{"formula": "(112) Cu2MgSiSe2S2 surface", "sg": "Fmm2", "case": "MgSiSeS-terminated, with Cu2SeS beneath, from the bulk band edges", "xc": "r2SCAN meta-GGA", "E_vac − E_CBM [eV]": 3.67}
{"formula": "C12H6Li2O4", "sg": "P21/c", "case": "(111) surface, ending in O (out of HC3O) over 2 H, HC3 (out of HC3O) and H", "xc": "r2SCAN+rVV10", "surface energy γ [J m-2]": 0.31}
{"formula": "ordered Sr0.5Ca0.5Se", "sg": "P4/nmm", "case": "selenium-site nitrogen, Wyck. 2c, x/a = 0.25, y/b = 0.25, z/c = 0.87", "xc": "r2SCAN+rVV10 with HSE06 band edges", "remark": "further charges may be stable", "E_ZPL (electron capture, initial charge 0) [eV]": 1.73, "Franck-Condon shift dFC for capture of an electron by a center of charge 0 [eV]": 0.70, "mean phonon energy ħω for electron capture at q = 0 [meV]": 19, "lower-bound estimate of the Huang–Rhys parameter S for electron trapping in charge state 0": 36.3, "classical nonradiative multiphonon (NMP) barrier for electron capture in charge state 0 [eV]": 0.38, "peak photon energy emitted if electron capture by the 0 charge state is radiative [eV]": 1.03}
{"formula": "(21-34) Y6MoO12 surface", "sg": "R-3", "case": "Y6MoO12-terminated, with Y6MoO12 beneath, from the bulk band edges", "xc": "r2SCAN meta-GGA", "E_vac − E_CBM [eV]": 3.02}
{"formula": "ordered SiSe0.5S1.5", "sg": "Cm", "case": "silicon-site nickel, Δμ at the growth limit of lowest defect ΔHf", "xc": "r2SCAN+rVV10 with HSE06 band edges", "formation energy (EF = Eg/2) [eV]": 2.19}
{"formula": "kesterite Cu2ZnGeS4", "case": "zinc on the germanium site", "xc": "r2SCAN with HSE06 band edges", "number of unpaired spins in charge state 0": 0.00, "number of unpaired spins in charge state -1": 1, "number of unpaired spins in charge state -2": 0.00}
{"formula": "(001) ordered AlAs0.5P0.5 surface", "sg": "P-4m2", "case": "terminated by half a plane of Al, with As beneath, from the bulk band edges", "xc": "r2SCAN meta-GGA", "ionization potential (IP) [eV]": 5.53}
{"formula": "RbYO2", "sg": "R-3m", "case": "(0001) surface, ending in half a plane of Rb over O, from the bulk band edges", "xc": "r2SCAN meta-GGA", "remark": "The ionisation energy lies outside the usual range, so it may be wrong", "ionization potential (IP) [eV]": 1.59}
{"formula": "Mg2ZnP2", "sg": "P3m1", "case": "Li on Zn's site", "xc": "HSE06 hybrid DFT", "(0/-) acceptor level above the valence band [eV]": 0.00, "(0/-) acceptor level below the conduction band [eV]": 1.65}
{"formula": "tetragonal Sr2MgWO6", "case": "oxygen monovacancy, 8h position, fractional coordinates 0.22, 0.29, 0, optimal growth conditions for forming this defect", "xc": "r2SCAN with HSE06 band edges", "remark": "further charges may be stable", "formation energy (EF = Eg/2) [eV]": -0.64}
{"formula": "Fe2(SeO4)3", "sg": "P21/c", "case": "(001) surface, ending in O over O and 2 O, from the bulk band edges", "xc": "HSE06 hybrid DFT", "E_vac − E_CBM [eV]": 6.08}
{"formula": "(110) CsLiCdP2O7 surface", "sg": "Pmc2_1", "case": "terminated by 2 Cs, with O beneath, from the bulk band edges", "xc": "r2SCAN meta-GGA", "E_vac − E_CBM [eV]": 1.71}